DFT (PBEsol) run on trigonal InGaSc2N4 (P3m1) finished: lattice constant a = 3.435 Å, unit-cell parameter c = 10.74 Å
DFT (PBE) run on Cd2ZnS2Se (P3m1), Au substituting for Zn, 1 in 4 finished: lattice constant a = 4.139 Å, unit-cell parameter c = 10.27 Å, mean distance between the dopant and its 4 nearest neighbours = 2.558 Å, change in cell volume per atom = 0.583 %
DFT (PBE) run on rhombohedral NaNO3 (R32) finished: lattice constant a = 5.129 Å, unit-cell parameter c = 8.932 Å
DFT (PBE) run on cubic Ti3Pt (Pm-3n) finished: lattice constant a = 5.042 Å [measured: a = 5.032 Å (A15)]